{"compound": "ferroelectric orthorhombic hafnium dioxide", "system": "Ti_Hf–O_i pair, charge -1, spin 1/2, about C1 symmetry, nucleus: O with 1 O at 2.02 Å and 3 Hf at 2.06 to 2.35 Å, part of the defect and with the most spin", "method": "PBEsol on HSE06 geometries", "remark": "this charge is never the stable one; the electron may be partly the host's own", "¹⁷O isotropic hyperfine coupling constant [MHz]": -38.9, "anisotropic ¹⁷O hyperfine coupling constant b (A∥ = a + 2b) [MHz]": -73.8, "quadrupolar coupling constant χ of oxygen-17 [MHz]": -6.11, "spin-up minus spin-down electron count in the atom's Voronoi cell [electrons]": 0.461}
{"compound": "ligand exchange in water ([Pb(H2PO4)(H2O)4]⁺ + H2PO4⁻ ⇄ [Pb(H2PO4)2(H2O)3] + H2O)", "system": "ligand, in any protonation state: phosphate", "method": "PBE0-D3(BJ)/SMD//B3LYP-D4 with no outer waters", "remark": "the same calculation in ωB97M-V/SMD missed its lab check; the method's mean absolute error on like measurements is 10.0 log units", "log K for binding at 25 °C": 7.6}
{"compound": "α-cristobalite SiO2(101) surface with 4.9 single silanols/nm²", "system": "etch step (*O)2SiF2 + HCl(g) + NH3(g) → (*O)SiClF2 + *OH + NH3(g) (HCl breaking the Si-O back bond, with NH3 as the proton's relay; once the site has reacted with 1 HF), in-plane cell area of 1.63 nm²", "method": "rev-vdW-DF2//r2SCAN+rVV10", "remark": "not checked against measurements; a better way to the gas may need less", "energy required to desorb the volatile reaction product [eV]": 0.74}
{"compound": "β-phase Ga2O3 (010) facet with a hydroxyl layer of 5.8 terminally bound and 5.8 bridge-bonded OH per nm²", "system": "surface Ga atom (bonded to 5 O; 1.6 Å below the adsorbate-free surface's top heavy atom) beside the adsorbed product of the step O-H* + Si2Cl6 → O-Si(SiCl3)Cl2* + HCl (SiCl3 = trichlorosilyl), areal coverage of 0.73 per square nanometer", "method": "HSE06 ΔSCF on r2SCAN+rVV10 geometries", "remark": "its lab check passed, but had no case like this; its calibration, in a metal, may not carry over; the product may have lower forms", "BE(Ga 2p3/2) relative to E_vac of the surface prior to adsorption (single-line experimental calibration) [eV]": 1122.99}
{"compound": "CoAl on Al/Co-terminated CoAl(110) (thermal ALD, dosing order: Co(Me-amd)2, Al(CH3)3, H2)", "system": "doses: 10 Pa for 2 s then 100 Pa for 10 s then 100 Pa for 10 s, with 5 s purges, Me-amd: N,N'-dimethylacetamidinate", "method": "a mean-field microkinetic model on RPBE//rev-vdW-DF2 (worse than guessing on published processes)", "remark": "this model missed its lab check; the model has no sink for the precursor's carbon, so any that stays limits growth; no growth of CoAl, with solid AlN favoured; that may be false, as this functional puts deposition too far uphill", "net GPC (Co, 100 °C) [atoms/nm²]": 0.031}
{"compound": "wurtzite AlN with Ca on 16.7% of the cation sites and Hf on 16.7% of the cation sites", "system": "(0001) film at +3% biaxial strain, one quasi-random Al32Ca8Hf8N48 cell, lowest unconstrained path found for polarization reversal in 48 formula units", "method": "PBEsol", "remark": "not checked against measurements", "barrier height for polarization switching [meV per formula unit]": 32.8}
{"compound": "antimony cluster containing 6 atoms, supported on platinum(111)", "system": "most stable configuration found, no reaction with the surface", "method": "r2SCAN+rVV10", "remark": "this method missed its lab check; a larger cell may hold a lower, longer shape; the program warned about an electronic state", "Eb = [n E_adatom/slab − E_cluster/slab − (n − 1) E_slab]/n [eV]": -0.55, "E_(N−1) + E1 − EN (adsorbed clusters and isolated adatom) [eV]": -0.89, "Eb/n relative to isolated gas-phase atoms (positive = bound) [eV]": 4.49, "binding energy relative to separate adsorbed clusters of 4 and 2 atoms (positive if bound) [eV]": -1.06, "binding energy relative to separate adsorbed clusters of 3 and 3 atoms (positive if bound) [eV]": -1.32}
{"compound": "product complex of the gas-phase abstraction TaH3Cp2 + F → TaH2Cp2 + HF", "system": "spin-1/2 state", "method": "r2SCAN-D4//ωB97X-D3(BJ)", "remark": "not checked against measurements; strong spin-orbit coupling is left out", "enthalpy relative to the separated reactants at 298 K [kJ/mol]": -338.1}
{"compound": "V_Si near the nitrided SiO2/4H-SiC interface on the polar faces", "system": "3.2 Å into the 4H-SiC from interface 1, the Si face, (0001), of 4H-SiC against nitrided SiO2, at a site bonded to 4 C", "method": "HISS", "remark": "one site in one model; the defect moves or rebonds away from this site; a broken-symmetry spin state; the same calculation in HSE06 missed its lab check", "disproportionation energy U_eff for 2 D^q → D^(q+1) + D^(q−1), q = -1 [eV]": 0.38}
{"compound": "hydroxylated α-Al2O3(0001) surface with 5.1 terminal and 5.1 bridging OH groups per nm²", "system": "N atom (bonded to 2 H and C, and to Al of the surface; donating an H bond to O) of intact adsorbed aniline, areal coverage of 0.73 per square nanometer", "method": "r2SCAN ΔSCF on r2SCAN+rVV10 geometries", "remark": "at best metastable, as a reacted form is lower; a bond of the surface opens", "BE(N 1s) relative to E_vac of the surface prior to adsorption (single-line experimental calibration) [eV]": 406.57}
{"compound": "gas-phase addition Mo((CH3)3CN)2Cl2 + SiH4 → MoH(SiH3NC(CH3)3)((CH3)3CN)Cl2", "method": "ωB97M-V//ωB97X-D3(BJ)", "remark": "not checked against measurements", "ΔrH(298 K) [kJ/mol]": -26.2, "ΔGr at 1 bar and 100 °C [kJ/mol]": 32.5, "ΔGr at 1 bar and 200 °C [kJ/mol]": 48.1, "ΔGr at 1 bar and 300 °C [kJ/mol]": 63.5, "ΔGr at 1 bar and 400 °C [kJ/mol]": 78.7}
{"compound": "hexagonal lanthanum(III) oxide", "space_group": "P-3m1", "system": "N_O–H_i pair, charge +1, spin 1/2, on the O site with 6 La at a mean 2.73 Å, about C1 symmetry, nucleus: H with 1 N at 1.03 Å and 3 La at 2.47 to 2.52 Å, part of the defect, 1.03 Å from the atom with the most spin", "method": "DD-PBE0 on HSE06 geometries", "remark": "this charge is never the stable one", "isotropic ¹H HFCC a_iso [MHz]": -46.7, "T(¹H) (A∥ = A_iso + 2T) [MHz]": 25.7, "spin-up minus spin-down electron count in the atom's Voronoi cell [electrons]": 0.059}
{"compound": "amorphous In-Ga-Zn oxide (In:Ga:Zn = 3:1:1)", "system": "In atom (with a share of the trapped electrons; neighbours O at 2.15, 2.18, 2.24 and 2.26 Å; nearest metal Zn at 2.68 Å; 3.42 Å from the defect) at interstitial H (charge -1; as a hydroxyl; nearest metals In at 2.3 Å, Zn at 2.3 Å, Zn at 2.6 Å, In at 2.7 Å and In at 2.8 Å)", "method": "LAK on r2SCAN geometries", "remark": "such values missed their lab check, which had only other elements; a learned potential made the glass; it may ionize in a larger cell; metals trap two of the electrons, and in HSE06 such forms are almost never as stable as charge +1", "C_Q(¹¹⁵In) [MHz]": 164, "quadrupole asymmetry parameter η": 0.63}
{"compound": "amorphous GaZnO_x (Ga/Zn = 5/1)", "system": "O atom (bonded to 3 Ga at 1.84 to 2.02 Å), quenched structure 4, no defects", "method": "LAK on r2SCAN geometries", "remark": "such values missed their lab check; a learned potential made the glass", "nuclear quadrupole coupling constant C_Q of ¹⁷O [MHz]": -4.57}
{"compound": "W deposition on an W(110) substrate by thermal ALD with sequential exposures to W(CO)6 and then O3", "system": "doses: 10 Pa for 2 s then 100 Pa for 10 s, with 5 s purges", "method": "a mean-field microkinetic model on RPBE//rev-vdW-DF2 (worse than guessing on published processes)", "remark": "this model missed its lab check; the growth of metal is probably false, as such processes give oxides; the model has no sink for the precursor's carbon, so any that stays limits growth; saturation is unsure, as dense layers rebuild the surface; no growth of W, with solid WO3 favoured; that may be false, as this functional puts deposition too far uphill", "net GPC (W, 100 °C) [atoms/nm²]": 0.00, "net GPC (W, 200 °C) [atoms/nm²]": 0.00, "net GPC (W, 400 °C) [atoms/nm²]": 0.00}
{"compound": "the reaction CNH2* → NH2* + C* on Al-terminated D023-ZrAl3(110)", "method": "r2SCAN+rVV10//rev-vdW-DF2", "remark": "not checked against measurements", "reaction energy E_rxn, non-interacting separate adsorbates [eV]": -1.38}